Simulation summary

With DFT (r2SCAN), we obtain for Cr8Re (110) in No. 139 an E_surf of 2.85 J m⁻².
With DFT (r2SCAN), we obtain for the (100) surface of sulvanite-type Cu3TaSe4 in P-43m (remark: may be polar) an E_surf of 0.64 J m⁻².